Within r²SCAN-L, Ti5Mo4Al (P4/mmm, No. 123) (remark: doubtful: it includes the strain energy of another functional's geometry) is found to have a formation enthalpy of -0.15 eV atom⁻¹.
Within MS1, Zr5Al2B3 (R-3m, No. 166) is found to have a mean density of states in a window of roughly ±0.2 eV centred on E_F of 0.574 states/eV per atom.
KC2N2I (C2/m, No. 12) (uniaxial [010] strain of +1%) was studied in PET-OMat-S+D3(BJ) (machine-learned potential), where its E_strained − E_unstrained equals 0.108 meV/atom and its uniaxial stress (tension positive) equals 0.105 GPa.
Ti4FeRh (P4/mmm) was studied in DFT-LDA, where its mean density of states in a window of roughly ±0.2 eV centred on E_F equals 0.864 states/eV per atom.
WCu2Al8 (C2/m) (on the lattice of WMo2Al8) was studied in DFT (PBEsol), where its mean density of states in a window of roughly ±0.4 eV centred on E_F equals 0.417 states/eV per atom.
La4Ru4AlGa (C2) (+1.2% biaxial strain in the (100) plane) was studied in r²SCAN+SOC, where its calculated band gap equals 0.00 eV.
Ti3Al (Pm-3n, No. 223) was studied in r2SCAN meta-GGA, where its D_calc equals 4.252 g/cc, its avg. NN distance r_NN equals 2.629 angstrom, its lattice parameter along the a axis equals 5.108 angstrom and its mean Ti-site bond distance (CN = 14) equals 2.968 angstrom. When Ti3Al (P63/mmc) is measured, the density is 4.2 g/cm³.
PtRu8 (I4/mmm, No. 139) was studied in DFT (PBEsol), where its C33 equals 538.2 GPa, its C44 equals 264.6 GPa, its isotropic Poisson ratio (VRH) equals 0.241, its longitudinal sound speed in the polycrystalline material equals 6.710 km s⁻¹, its transverse sound velocity v_t of the polycrystalline aggregate equals 3.917 km s⁻¹ and its θ_D from elastic constants equals 542.7 K.
MgVF6 (C2/m, No. 12) (C2/m chemical order, 100% hetero-pairs) was studied in HSE06 hybrid DFT, where its maximum spin magnetic moment on a single atom equals 0.837 μ_B.
In2SnGeGa2Se6 (Amm2) was studied in r2SCAN meta-GGA, where its largest In–ligand distance in the first coordination shell equals 3.205 angstrom.
Within HSE06 hybrid DFT, MgHg5SeTe5 (P3m1) is found to have a calculated band gap of 0.20 eV.
LaAuOS (Cmme, No. 67) was studied in BLYP, where its calculated band gap equals 1.11 eV.